DFT results

Task: estimate the r2SCAN+D4 result for a neutral vacancy on the H sublattice (V(H)) (site 2 of 3) in Rb4KH5 [R-3m] (40 atoms/cell).
Answer: net spin moment of the cell 1 μB and largest spin moment on one atom 0.020 μB

Q: What does BLYP give for CaZnPH (11-20) [P6_3mc] (slab thickness = 6.0 Å)?
A: The ionization energy is 3.90 eV.

Task: estimate the PBEsol+U+D3(BJ) result for Li10CuAgO8 [C2/m] (remark: doubtful: it includes the strain energy of another functional's geometry).
Answer: energy of mixing from Li5CuO4 and Li5AgO4 in the C2/m structure 3.427 meV/atom

Task: estimate the hybrid DFT (HSE06) result for N substituting for S (N(S)) in SrTlSCl [R3m] (1/7 substitution) (remark: doubtful: differences from other cells or methods may come from unequal k-meshes, smearings or other settings).
Answer: largest spin moment on one atom 0.542 μB

Q: What does r2SCAN+rVV10 give for a sheet of Ge6SnTe8 [R-3] (1 layer)?
A: The mean distance to the nearest neighbour is 2.715 Å, the height between the outermost atoms is 3.337 Å and the lattice constant a is 9.669 Å.

Task: estimate the r2SCAN+SOC result for WMoGe4 (110) [P4/mmm] (slab thickness = 4.7 Å) (remark: doubtful: it includes the strain energy of another functional's geometry).
Answer: surface energy 1.65 J/m2

Task: estimate the DFT-PBEsol result for CaLaAsSe (11-20) [R3m] (slab thickness = 8.6 Å).
Answer: ionization energy 3.84 eV

Q: What does DFT (LDA) give for W2Mo (001) [Cmcm] (slab thickness = 11.1 Å)?
A: The work function is 4.54 eV.

Task: estimate the PBEsol+D3(BJ) result for LaBiO2Se [P21/m] (remark: doubtful: it includes the strain energy of another functional's geometry).
Answer: energy of formation -2.06 eV/atom

Task: estimate the ωB97X result for Rb2CuAuCl6 [I4/mmm] (remark: doubtful).
Answer: theoretical widest gap near the Fermi level 5.583 eV and theoretical gap between filled and empty levels 5.583 eV

Q: What does hybrid DFT (HSE06) give for HfTi4W [Cmmm]?
A: The volume is 18.0 Å³/atom.

Task: estimate the HSEsol result for the (010) surface of Ir2MnTe6 [C2/m] (4.0 Å film) (remark: doubtful: this k-mesh is coarse for a metal).
Answer: work function 4.87 eV